formula	space group	case	method	remark	result	experimental value
MgCdZn2O4	Amm2	+1.5% uniaxial strain along [010]	DFT-LDA	-	hole effective mass (harmonic mean over directions) 0.460 m_0	-
GeSe	-	2D sheet, in the GeS lattice	DFT-LDA	doubtful: the gap is so narrow that the bands may be inverted	hole effective mass (harmonic mean over directions) 0.047 m_0	-
AlGa2P3	I-4m2, No. 119	(001)-plane biaxial strain: +3%, cell clamped out of plane	DFT (PBEsol)	-	hole effective mass (harmonic mean over directions) 0.241 m_0; E_strain 20.16 meV/atom; average in-plane stress (tensile positive) 5.123 GPa	-
TiO2	P6_222, No. 180	(10-10) in-plane biaxial strain of +2%	GFN1-xTB (tight binding)	-	hole effective mass (harmonic mean over directions) 2.793 m_0; E_strain 3.469 meV/atom; average in-plane stress (tensile positive) 1.633 GPa	unstrained TiO2 (anatase, I41/amd): hole mass 0.8 m_e
ordered Ge0.25Si0.75O2	P3, No. 143	-	PW91	-	hole effective mass (harmonic mean over directions) 1.834 m_0	-
TiSiC2	P3m1, No. 156	(0001) in-plane biaxial strain of +3%	DFT-LDA	-	hole effective mass (harmonic mean over directions) 5.459 m_0	-
tetragonal SrHfO3	-	-	DFT (PBE)	doubtful	hole effective mass (harmonic mean over directions) 2.592 m_0	-
Al6P4SbAs	Cm, No. 8	-	rVV10	doubtful	hole effective mass (harmonic mean over directions) 0.467 m_0	-
Ba4Ti3O10	Cmce, No. 64	+1.2% strain applied along the [010] axis	DFT (PBEsol)	doubtful	hole effective mass (harmonic mean over directions) 1.643 m_0	-
ordered Ti0.5Zr0.5O2	R-3m, No. 166	-	LAK	-	hole effective mass (harmonic mean over directions) 0.736 m_0	-
HfWO5	I4mm, No. 107	-	DFT-LDA	doubtful	hole effective mass (harmonic mean over directions) 1.569 m_0	-
ordered AlSe0.25S0.75	P3m1, No. 156	-	PBE+D3(BJ)	-	hole effective mass (harmonic mean over directions) 0.566 m_0; G_VRH 20.37 GPa; aggregate Young's modulus Y (VRH) 50.91 GPa; elastic modulus C11 107.0 GPa; elastic modulus C12 28.32 GPa	-
B6N5P	R32, No. 155	under an applied pressure of 2 GPa	GFN1-xTB (tight binding)	-	hole effective mass (harmonic mean over directions) 0.690 m_0	-
orthorhombic MgGeN2	-	-	DFT (r2SCAN)	-	hole effective mass (harmonic mean over directions) 0.599 m_0	-
ordered Zn2Sn0.5Si0.5O4	F-43m, No. 216	+2.4% shear deformation between [110] and [001]	DFT (PBEsol)	doubtful	hole effective mass (harmonic mean over directions) 2.311 m_0	-
Zr2HfO6	P-3m1	at 10 GPa	AM05	-	hole effective mass (harmonic mean over directions) 0.703 m_0	-